{"formula": "amorphous Si3N4 with 4.3 NH2 and 4.3 NH per nm²", "case": "Cl atom (bonded to Si; accepting 2 H bonds from N; one of 2 alike) of intact adsorbed SiCl4, coverage 0.86 per nm²", "xc": "r2SCAN on r2SCAN+rVV10 geometries", "remark": "one small patch, and a learned potential made the glass; the surface is metastable, as it has a lower form; a bond of the surface opens", "ground-state q_Bader(Cl) [e]": -0.75, "final-state Bader charge of Cl, including the core-hole charge [e]": -0.01, "Bader electron gain ΔN of the adsorbate in response to core ionization (overestimates the transferred charge)": 0.14, "range of initial-state Cl 2p3/2 core-level shifts among like atoms (max − min) [eV]": 0.31}
{"formula": "adsorbate-free Ir(111)", "case": "Cl atom (bonded to Ga) of intact adsorbed GaCl3, coverage 0.98 per nm²", "xc": "r2SCAN on r2SCAN+rVV10 geometries", "remark": "at best metastable, as a reacted form is lower; a charge-transfer final state, so the main line may lie higher", "final-state Bader charge of Cl, including the core-hole charge [e]": 0.07, "Bader electron gain ΔN of the adsorbate in response to core ionization (overestimates the transferred charge)": 0.67}
{"formula": "bare monoclinic HfO2(001)", "case": "Cl atom (in BCl2; bonded to B, and to 2 Hf of the surface) of reacted BCl3 (split into BCl2 (on Hf and O) and Cl (on Hf)), coverage 0.95 per nm²", "xc": "r2SCAN on r2SCAN+rVV10 geometries", "remark": "the surface is metastable, as it has a lower form; other products may be lower", "ground-state q_Bader(Cl) [e]": -0.66, "final-state Bader charge of Cl, including the core-hole charge [e]": 0.04, "Bader electron gain ΔN of the adsorbate in response to core ionization (overestimates the transferred charge)": 0.25}
{"formula": "bare, unpassivated NiSi(010) (space group No. 62, Pnma setting, b shortest)", "case": "Cl atom (bonded to Sn) of intact adsorbed SnCl4, coverage 0.89 per nm²", "xc": "r2SCAN on r2SCAN+rVV10 geometries", "remark": "the thin slab distorts; the surface is metastable, as it has a lower form; partly dissociated, with a bond stretched by over 18%; at best metastable, as a reacted form is lower; a charge-transfer final state, so the main line may lie higher", "final-state Bader charge of Cl, including the core-hole charge [e]": 0.03, "Bader electron gain ΔN of the adsorbate in response to core ionization (overestimates the transferred charge)": 0.64}
{"formula": "hydroxylated monoclinic ZrO2(-111), with 4.5 bridging OH per nm²", "case": "Cl atom (in Cl2HSi; bonded to Si) of reacted SiHCl3 (split into Cl2HSi (on O and Zr) and Cl (on Zr)), coverage 0.75 per nm²", "xc": "r2SCAN on r2SCAN+rVV10 geometries", "remark": "other products may be lower", "ground-state q_Bader(Cl) [e]": -0.76, "final-state Bader charge of Cl, including the core-hole charge [e]": 0.02, "Bader electron gain ΔN of the adsorbate in response to core ionization (overestimates the transferred charge)": 0.18}
{"formula": "adsorbate-free Co(0001)", "case": "Cl atom (bonded to Hf, and to 2 Co of the surface; one of 2 alike) of intact adsorbed HfCl4, coverage 1.19 per nm²", "xc": "r2SCAN on r2SCAN+rVV10 geometries", "ground-state q_Bader(Cl) [e]": -0.63, "final-state Bader charge of Cl, including the core-hole charge [e]": -0.05, "Bader electron gain ΔN of the adsorbate in response to core ionization (overestimates the transferred charge)": 0.58, "range of initial-state Cl 2p3/2 core-level shifts among like atoms (max − min) [eV]": 0.14}
{"formula": "half-monolayer (2×1) phase of O in triply coordinated sites on Mo(110)", "case": "Cl atom (bonded to Mo; Cl-Mo 2.23 Å; one of 2 alike) of intact adsorbed MoCl5, coverage 0.89 per nm²", "xc": "r2SCAN on r2SCAN+rVV10 geometries", "remark": "partly dissociated, with a bond stretched by over 18%; at best metastable, as a reacted form is lower", "ground-state q_Bader(Cl) [e]": -0.42, "final-state Bader charge of Cl, including the core-hole charge [e]": 0.06, "Bader electron gain ΔN of the adsorbate in response to core ionization (overestimates the transferred charge)": 0.88}
{"formula": "bare Ru(0001)", "case": "Cl atom (in Cl3Mo; bonded to Mo, and to 2 Ru of the surface) of the adsorbed product of the step MoCl4* → MoCl3* + Cl* (earlier: MoCl5 dissociates at its bond to Cl), coverage 0.99 per nm²", "xc": "r2SCAN on r2SCAN+rVV10 geometries", "remark": "the product may have lower forms", "ground-state q_Bader(Cl) [e]": -0.52, "final-state Bader charge of Cl, including the core-hole charge [e]": -0.05, "Bader electron gain ΔN of the adsorbate in response to core ionization (overestimates the transferred charge)": 0.72}
{"formula": "amorphous InGaZnO4 with 6.9 OH per nm²", "case": "Cl atom (in Cl3Ti; bonded to Ti, and to Ga of the surface) of the adsorbed product of the step O-H* + TiCl4 → O-TiCl3* + HCl, coverage 0.86 per nm²", "xc": "r2SCAN on r2SCAN+rVV10 geometries", "remark": "one small patch, and a learned potential made the glass; the surface is metastable, as it has a lower form; the product may have lower forms", "ground-state q_Bader(Cl) [e]": -0.61, "final-state Bader charge of Cl, including the core-hole charge [e]": 0.06, "Bader electron gain ΔN of the adsorbate in response to core ionization (overestimates the transferred charge)": 0.24}
{"formula": "ZnSe", "sg": "F-43m", "case": "Cl on Se's site at the intrinsic stacking fault on (111), charge +1", "xc": "r²SCAN", "Bader charge of Cl at the site nearest the fault plane [e]": -0.68, "nearest-neighbour distance of Cl at the site closest to the fault plane [Å]": 2.629, "Q_Bader(Cl), far from the fault [e]": -0.67, "Cl nearest-neighbour distance far from the fault plane [Å]": 2.629}
{"formula": "bare cubic TaN(100), distorted", "case": "Cl atom (bonded to Si, and to Ta of the surface) of intact adsorbed SiMe3Cl, coverage 0.65 per nm²", "xc": "r2SCAN on r2SCAN+rVV10 geometries", "remark": "the thin slab distorts; the surface is metastable, as it has a lower form; at best metastable, as a reacted form is lower", "ground-state q_Bader(Cl) [e]": -0.77}
{"formula": "clean RuAl(110) slab", "case": "Cl atom (in Cl3Nb; bonded to Nb, and to Ru of the surface) of reacted NbCl5 (split into Cl3Nb (on Al and Ru) and 2 × Cl (on Al and Ru)), coverage 1.00 per nm²", "xc": "r2SCAN on r2SCAN+rVV10 geometries", "remark": "other products may be lower", "ground-state q_Bader(Cl) [e]": -0.54, "final-state Bader charge of Cl, including the core-hole charge [e]": -0.03, "Bader electron gain ΔN of the adsorbate in response to core ionization (overestimates the transferred charge)": 0.73}